Calculated properties

Q: What does PBE0-D3(BJ)//ωB97X-D3(BJ) give for the gas-phase dissociative electron attachment e⁻ + SeCl(NHtBu) → SeCl⁻ + NHtBu (remark: not checked against measurements)?
A: The thermochemical threshold energy at 0 K is 0.18 eV.

Q: What does LC-ωPBE-D3(BJ)/SMD//B3LYP-D4 give for the aqueous cleavage of the Si-Si bond of SiF3-SiH2CH3 (a cluster model of carbon-doped silicon) by F⁻ (3 extra explicit H2O, [etchant] = 1 M, associative pathway) (remark: this method missed its lab check; the change with temperature is unreliable)?
A: The log10 of the Eyring rate per bond in s⁻¹ (80 °C, 1 mol/L of etchant) is -3.6.

Task: estimate the ωB97M-V/SMD//B3LYP-D4 with 12 explicit outer waters result for [Pd(C3H2O4)(OH)(H2O)]⁻(aq) (square planar, singlet, ligand bound by 2 carboxyl O; ligand, in any protonation state: malonate).
Answer: total intrinsic atomic orbital charge on the outer waters -0.27 e

Task: estimate the rev-vdW-DF2 result for MoF5* → MoF4* + F* on Mo(110) precovered with 7.1 CH3/nm² (A = 1.12 nm²) (remark: this method missed its lab check on clean surfaces' barriers; the layer rearranges into a higher form than its reference, and a lower one may exist; the barrier may be too high, as the path starts above the reactants' lowest state).
Answer: activation barrier from the adsorbed reactant 0.54 eV

Q: What does r2SCAN ΔSCF on r2SCAN+rVV10 geometries give for an O atom (in C2H3O2; bonded to C, and to Y of the surface) of reacted acetic acid (split into C2H3O2 (on Y) and H (on O)) on hydroxylated bixbyite Y2O3(111), with 3.1 bridging OH per nm² (coverage 0.52 per nm²) (remark: not checked against measurements; other products may be lower)?
A: The core-level O 1s binding-energy shift (relative to O bonded to C in gaseous AcOH) is -2.14 eV, the initial-state part of the O 1s shift (relative to O bonded to C in gaseous AcOH) is -0.47 eV and the final-state (screening) part of the O 1s shift (relative to O bonded to C in gaseous AcOH) is -1.67 eV.

Task: estimate the ωB97M-V//ωB97X-D3(BJ) result for the gas-phase oxidative addition Pt(acac)2 + N2H4 → Pt(acac)2(NH2)2 (acac: acetylacetonate) (remark: this method missed its lab check on activation energies; spin-contaminated).
Answer: activation enthalpy at 298 K (from separated reactants, singlet path) 240.3 kJ/mol

Task: estimate the LAK ΔSCF on r2SCAN geometries result for a W atom (bonded to 1 C at 1.92 Å, 2 O at 2.00 to 2.15 Å and 5 W at 2.71 to 3.40 Å; bonded to the added C; 0.3 Å outside the electrode's outer plane that the polarization points towards) at C on O's site (in the electrode's outer plane that the polarization points towards) in a stack of W(001)/o-Hf0.5Zr0.5O2/W(001) capacitor with an excess of 6.0 O/nm² (remark: atoms' shifts narrowly missed their lab check; one small model of the interface; the stack has a lower, rebuilt form; atoms move off their sites).
Answer: core-level W 4f7/2 binding energy (from the Fermi level, calibrated to one measured line) 31.65 eV and core-level W 4f binding-energy shift (relative to the mean line inside the electrode without the defect) 0.62 eV

Q: What does DFT (r2SCAN) give for an O atom (of a hydroxyl; neighbours Ga at 1.90 Å (which has 4 O), Zn at 2.19 Å (4 O), Zn at 2.41 Å (4 O); H at 0.991 Å; 0.99 Å from the defect) at interstitial H (charge +1; as a hydroxyl; nearest metals Zn at 2.4 Å, Ga at 2.5 Å, Zn at 2.6 Å, Zn at 2.6 Å and Zn at 2.8 Å) in amorphous Ga-Zn-O with Ga:Zn = 1:5 (remark: not checked against measurements; a learned potential made the glass; includes a lasting rearrangement of the glass; without the cell's charged background, about 0.2 eV higher per unit of positive charge; with the core hole its sign may differ)?
A: The initial-state O 1s binding-energy shift (relative to its element's mean in the defect-free film) is 1.17 eV and the initial-state O 1s binding-energy shift (relative to the same atom without the defect) is 0.57 eV.

Task: estimate the r2SCAN ΔSCF result for a metal with a share of the trapped electrons at interstitial H (charge -1; with two electrons trapped on metals) in amorphous In-Ga oxide (In:Ga = 1:2) (remark: not checked against measurements; a learned potential made the glass; without the cell's charged background, about 0.2 eV higher per unit of positive charge; some sites may ionize in a larger cell; some sites aren't minima in HSE06; most sites include a lasting rearrangement of the glass; most sites are probably less stable than at charge +1).
Answer: core-level In 3d binding-energy shift (relative to its element's mean in the defect-free film, mean over 40 sites where that is In) -0.41 eV, core-level In 3d binding-energy shift (relative to its element's mean in the defect-free film, lowest of 40 sites where that is In) -0.95 eV, core-level In 3d binding-energy shift (relative to its element's mean in the defect-free film, highest of 40 sites where that is In) 0.30 eV, core-level In 3d binding-energy shift (relative to its element's mean in the defect-free film, mean over the 6 sites where it's bonded to 3 O) -0.28 eV, core-level In 3d binding-energy shift (relative to its element's mean in the defect-free film, mean over the 22 sites where it's bonded to 4 O) -0.42 eV and core-level In 3d binding-energy shift (relative to its element's mean in the defect-free film, mean over the 10 sites where it's bonded to 5 O) -0.46 eV

Q: What does hybrid DFT (HSE06) give for the magnesium–titanium complex (Mg_Al–Ti_Al) in wurtzite AlN (net charge -1, electron spin 1/2, roughly Cs local symmetry)?
A: The net spin on all the Al atoms is 0.05 electrons, the net spin on all the Mg atoms is 0.00 electrons, the net spin on all the N atoms is 0.07 electrons and the net spin on all the Ti atoms is 0.87 electrons.

Task: estimate the HSE06-D3(BJ)//r2SCAN+rVV10 result for the reaction La* + 3 Cl* + CH3OH(g) → La vacancy + LaCl2(OCH3)(g) + HCl(g) at a top La atom (originally bonded to 8 Cl) on LaCl3 surface with (10-10) orientation (cell area 1.96 nm²) (remark: r2SCAN+rVV10 missed its lab check on which materials etch).
Answer: overall reaction energy per atom removed 5.56 eV

Q: What does PBEsol ΔSCF on r2SCAN+rVV10 geometries give for a surface Hf atom (bonded to 4 F and 4 O; 2.3 Å below the adsorbate-free surface's top heavy atom) beside intact adsorbed AlMe2Cl on fluorinated monoclinic HfO2(-111) surface (18.3 F/nm²) (surface coverage 0.76 nm⁻²) (remark: its lab check passed, but had no case like this; the surface is metastable, as it has a lower form; a bond of the surface opens; less sure, as electrons probably drifted into a level that the hole pulls down; less sure for a transition metal in a compound)?
A: The core-level Hf 4f7/2 binding-energy shift (relative to the substrate's own line) is 1.14 eV.

Task: estimate the r2SCAN+rVV10 result for one Ti atom on free-standing pristine monolayer 1H-WSe2, at 4% biaxial tension (where it lands, in a periodic sheet of 81 atoms) (remark: the spin state depends on the k-mesh).
Answer: highest filled level relative to the vacuum (on the atom's side) -3.86 eV and lowest empty level relative to the vacuum (on the atom's side) -3.75 eV

Q: What does rev-vdW-DF2 give for the reaction Ru(dmpd)2* → Ru(dmpd)* + dmpd* on Ru(0001) precovered with 7.5 NH per nm² (1.59 nm² cell, dmpd: 2,4-dimethylpentadienyl) (remark: this method missed its lab check on clean surfaces' barriers; the layer has a lower arrangement that the search missed; the saddle has no imaginary mode on a rigid slab; the saddle is mainly another motion than the bond's breaking)?
A: The activation barrier from the adsorbed reactant is 1.76 eV and the energy of the transition state relative to the gas-phase reactant is 1.50 eV.

Q: What does r2SCAN on r2SCAN+rVV10 geometries give for the reaction Si-Si + NH3 → Si-NH2 + H-Si of one molecule with one Si-Si bond in amorphous Si40O70 cell representing SiOₓ at x = 1.75 (one bond (d = 2.3 Å) picked for its low-lying product, attacked Si with 3 O and 1 Si neighbours, leaving Si with 3 O and 1 Si neighbours at 110°, 110°, 111° to the bond) (remark: the same calculation in r2SCAN+rVV10 missed its lab check on reaction energies; the glass is a bond-switching model)?
A: The reaction energy (from the free gas and the empty glass, negative if favourable) is -0.71 eV.

Task: estimate the binary-encounter-Bethe (BEB) theory on G0W0 levels//ωB97X-D3(BJ) result for gaseous Ti(OiPr)3 (name: triisopropoxotitanium) (remark: not checked against measurements).
Answer: electron-impact ionization rate coefficient (Maxwellian electrons, kT = 2 eV) 8.8e-16 m³/s, electron-impact ionization rate coefficient (Maxwellian electrons, kT = 3 eV) 6.8e-15 m³/s, electron-impact ionization rate coefficient (Maxwellian electrons, kT = 5 eV) 4.5e-14 m³/s and electron-impact ionization rate coefficient (Maxwellian electrons, kT = 10 eV) 2.4e-13 m³/s

Q: What does ωB97M-V//ωB97X-D3(BJ) give for the gas-phase ligand exchange Ni(dmap)2 + Si2H6 → NiH(dmap) + CH3N(CH3)CH2CH(CH3)OSiH2SiH3 (dmap: 1-dimethylamino-2-propoxide)?
A: The Eckart tunneling factor at the highest transition state (100 °C, triplet path) is 1, the Eckart tunneling factor at the highest transition state (200 °C, triplet path) is 1, the Eckart tunneling factor at the highest transition state (300 °C, triplet path) is 1 and the Eckart tunneling factor at the highest transition state (400 °C, triplet path) is 1.

Task: estimate the harmonic transition-state theory on RPBE//rev-vdW-DF2 result for the reaction Rh(C2H4)2(acac)* → Rh(C2H4)2* + acac* on Rh(211) precovered with 1.7 acac per nm² (1.78 nm² cell, acac: acetylacetonate) (remark: a lower path may have been missed; DFT didn't follow the whole path; may be too fast, as any rise to the separated fragments isn't counted; the reactant is unbound in this method, so this means little).
Answer: log10 of the forward rate constant in s⁻¹ (200 °C) 11.3, log10 of the forward rate constant in s⁻¹ (300 °C) 11.8 and log10 of the forward rate constant in s⁻¹ (400 °C) 12.2

Q: What does RPBE give for Re migration by the vacancy mechanism in Ni in Fm-3m (path: the lowest for long-range travel, on Ni's site, paired with a vacancy of Ni)?
A: The migration barrier is 1.65 eV.

Q: What does PBE0-D3(BJ)//ωB97X-D3(BJ) give for the gas-phase abstraction Al(N(CH3)2)3 + H → Al(CH3NCH2)(N(CH3)2)2 + H2 (remark: the same calculation in ωB97M-V missed its lab check on activation energies)?
A: The activation enthalpy at 298 K (from separated reactants, doublet path) is -3.7 kJ/mol.

Task: estimate the PW6B95-D3(BJ)//ωB97X-D3(BJ) result for the Sn(CH3)Cl3···Ga(CH3)2Cl product complex formed by gas-phase ligand exchange between SnCl4 and Ga(CH3)3 (spin multiplicity 1) (remark: not checked against measurements).
Answer: enthalpy at 298 K relative to the separated reactants -126.0 kJ/mol

Task: estimate the r2SCAN+rVV10 on r2SCAN geometries result for (0001) cleavage of ZnS in P63mc, #186 (wurtzite, stepped cut, in-plane cell a = 7.62 Å, b = 7.62 Å, γ = 60°) (remark: not checked against measurements; may depend on the slab's thickness).
Answer: relaxed work of separation (both faces together, for the lowest structure found in r2SCAN) 1.794 J/m²

Q: What does LAK with a full core hole on r2SCAN geometries give for an O atom (neighbours Ga at 1.88 Å (which has 4 O), Ga at 1.89 Å (4 O), Ga at 1.91 Å (4 O)) in amorphous Ga-Zn-O with Ga:Zn = 5:1 (pristine, quenched model 5, 1 eV broadening, energies calibrated against the measured ZnO peak) (remark: not checked against measurements; a learned potential made the glass)?
A: The peak cross-section of the O K-edge absorption (1st of 3 peaks) is 1.59 Mb, the peak cross-section of the O K-edge absorption (2nd of 3 peaks) is 0.82 Mb and the peak cross-section of the O K-edge absorption (3rd of 3 peaks) is 0.34 Mb.

Q: What does r2SCAN with HSE06 band edges give for erbium substituting for carbon in Si2CN4 in Aea2, #41 (remark: the carriers may be the host's own; a charge may not be stable; the host's gap may be too narrow; this method missed its lab check; 4f levels left out)?
A: The transition level above valence band (-1/-2) is 4.34 eV and the transition level below conduction band (-1/-2) is 1.43 eV.